RbHgF<sub>3</sub> in Pnma, no. 62 by HSE06 -> theoretical min. direct gap 2.61 eV
LaNiSi in P2<sub>1</sub>3, no. 198 by r2SCAN, from the Fermi surface -> average plasma frequency 2.15 eV
Cs<sub>2</sub>GeTe<sub>3</sub> in C2/m, no. 12 by r2SCAN -> mass density 4.07 g/cc, formation energy with respect to competing phases 65 meV/atom, cohesive energy of the solid 2.77 eV per atom
AlSiS3 in C2/m by optB86b-vdW -> formation energy -0.87 eV per atom
Dy<sub>7</sub>InI<sub>8</sub>Cl<sub>16</sub> in P2, no. 3 by HSE06 (remark: 4f levels left out) -> theoretical VBM–CBM gap 3.53 eV
TaW<sub>2</sub>CoB<sub>3</sub> in Cmcm, no. 63 by r2SCAN -> mass density 14.53 g/cc, formation energy with respect to competing phases 13 meV/atom, cohesive energy of the solid 7.27 eV per atom, Fermi-level density of states 0.42 per eV per atom
Mg<sub>3</sub>Cr<sub>2</sub>F<sub>12</sub> in P2<sub>1</sub>/c, no. 14 by r2SCAN -> site magnetic moment (max.) 2.36 μ_B, magnetization 0.00 T, magnetic energy difference ΔE = E<sub>other</sub> − E<sub>FM</sub> (lowest-energy other order) -4 meV per magnetic atom
CdZnBeSe3 in C2221 by r2SCAN+rVV10 -> hydrogenic donor ionization energy E<sub>D</sub> 27.2 meV, hydrogenic donor radius 28.3 Å, static dielectric constant for point-charge screening 9.4
Y<sub>3</sub>NbO<sub>7</sub> in C222<sub>1</sub>, no. 20 by r2SCAN -> mass density 5.35 g/cc, formation energy with respect to competing phases 7 meV/atom, cohesive energy of the solid 7.16 eV per atom
AgSO4 in Pnma, (110) surface, on: cation by r2SCAN -> E<sub>ad</sub> of H<sub>2</sub>O on a metal(loid) cation -0.78 eV, E<sub>ad</sub> of NH<sub>3</sub> on a metal(loid) cation -1.38 eV, cation-site adsorption energy of H<sub>2</sub>O relative to that of NH<sub>3</sub> 0.60 eV
Zr<sub>4</sub>SiCN<sub>4</sub> in R3m, no. 160 by r2SCAN -> modulus of rigidity (G) 174 GPa, Young's modulus 423 GPa
PdTl<sub>2</sub> in I4/mcm, no. 140 by r2SCAN -> formation energy -0.17 eV per atom
RhTi<sub>3</sub>V<sub>4</sub>S<sub>14</sub> in P3, no. 143 by r2SCAN -> site magnetic moment (max.) 1.41 μ_B, magnetization 0.09 T, magnetic energy difference ΔE = E<sub>other</sub> − E<sub>FM</sub> (lowest-energy other order) -20 meV per magnetic atom
cobalt(III) oxyfluoride in Pmn2<sub>1</sub>, no. 31 by r2SCAN+U -> total magnetic moment per atom 0.00 μ_B/atom
NiCu in R-3m, no. 166, (0001) surface, slab: large by r2SCAN -> r²SCAN adsorption energy of C 4.07 eV, adsorption energy of CH<sub>3</sub> calculated with the r²SCAN functional 0.84 eV, r²SCAN adsorption energy difference ΔE_C − ΔE_CH<sub>3</sub> 3.23 eV
BaZrIr<sub>4</sub>Al<sub>3</sub> in P4/mmm, no. 123 by r2SCAN -> modulus of rigidity (G) 70 GPa, Young's modulus 172 GPa
Ir<sub>3</sub>Pt<sub>5</sub>P<sub>3</sub> in Pmmm, no. 47 by r2SCAN -> incompressibility 259 GPa
C54 titanium digermanide by r2SCAN -> modulus of rigidity (G) 92 GPa, Young's modulus 221 GPa
NiPd4Pt8Al in P4/mbm by r2SCAN (remark: the magnetic order is undecided) -> site magnetic moment (max.) 1.23 μ_B, magnetization 0.22 T, absolute DOS spin polarization at E<sub>F</sub> 25 %
YGaSe<sub>2</sub> in R-3m, no. 166 by G0W0 with spin-orbit coupling -> theoretical VBM–CBM gap 1.77 eV
lanthanum dysprosium oxide in Pnma, no. 62 by PBEsol -> incompressibility 148 GPa
α-manganese monosulfide by r2SCAN -> site magnetic moment (max.) 4.30 μ_B, magnetization 0.00 T, magnetic energy difference ΔE = E<sub>other</sub> − E<sub>FM</sub> (lowest-energy other order) -116 meV per magnetic atom; vs measured: ordered moment 5 μB (α, for Mn, 4.2 K)
Ti<sub>3</sub>Ge<sub>2</sub>N<sub>6</sub> in R-3m, no. 166, (0001) surface by r2SCAN -> work function Φ 5.24 eV
strontium monoaluminate in C2, no. 5 by a fit to the RPA's screening (on r2SCAN's bands) -> range-separation parameter 1.36 Å⁻¹